Simulation summary

compound & space group & system & functional & remark & result \\
\hline
4H-silicon carbide & - & Zn replacing Si, 4H polytype, charge -2, on the Si site with 4 C at 1.89 to 1.90 Å & r²SCAN & such values missed their lab check; the frozen core may make Si's shifts 10 to 20% too large & initial-state chemical shift of the Si 2p binding energy with respect to the defect-free host, averaged over 11 atoms located 3.1 Å from the center of the defect -0.97 eV \\
β-silicon nitride & - & C replacing N paired with P replacing Si, charge 0, on the N site with 3 Si at 1.73 to 1.74 Å & r²SCAN & such values missed their lab check & Si 2p binding energy shift relative to defect-free bulk in the initial-state approximation (single atom 3.0 Å from the defect centre) 0.19 eV; N 1s binding energy shift relative to defect-free bulk in the initial-state approximation (single atom 3.1 Å from the defect centre) -0.18 eV; Si 2p binding energy shift relative to defect-free bulk in the initial-state approximation (single atom 3.2 Å from the defect centre) 0.19 eV; N 1s binding energy shift relative to defect-free bulk in the initial-state approximation (single atom 3.3 Å from the defect centre) -0.20 eV; Si 2p binding energy shift relative to defect-free bulk in the initial-state approximation (single atom 3.5 Å from the defect centre) 0.19 eV; N 1s binding energy shift relative to defect-free bulk in the initial-state approximation (single atom 3.6 Å from the defect centre) -0.17 eV \\
c-silicon & - & H at an interstitial site paired with O at an interstitial site, charge -1 & r²SCAN & such values missed their lab check; one k-point can split like atoms by about 0.3 eV; the frozen core may make Si's shifts 10 to 20% too large & Si 2p binding energy shift relative to defect-free bulk in the initial-state approximation (single atom 0.0 Å from the defect centre) -0.53 eV; initial-state chemical shift of the Si 2p binding energy with respect to the defect-free host, averaged over 2 atoms located 2.3 Å from the center of the defect -0.78 eV; Si 2p binding energy shift relative to defect-free bulk in the initial-state approximation (single atom 2.4 Å from the defect centre) -0.76 eV; Si 2p binding energy shift relative to defect-free bulk in the initial-state approximation (single atom 3.3 Å from the defect centre) -0.10 eV; initial-state chemical shift of the Si 2p binding energy with respect to the defect-free host, averaged over 2 atoms located 3.4 Å from the center of the defect -0.44 eV; Si 2p binding energy shift relative to defect-free bulk in the initial-state approximation (single atom 3.5 Å from the defect centre) -0.43 eV \\
α-quartz silica & P3$_2$21 & H at an interstitial site, charge +1 & r²SCAN & such values missed their lab check; the frozen core may make Si's shifts 10 to 20% too large & initial-state chemical shift of the Si 2p binding energy with respect to the defect-free host, averaged over 2 atoms located 2.3 Å from the center of the defect 1.73 eV; initial-state chemical shift of the Si 2p binding energy with respect to the defect-free host, averaged over 2 atoms located 2.9 Å from the center of the defect 0.94 eV \\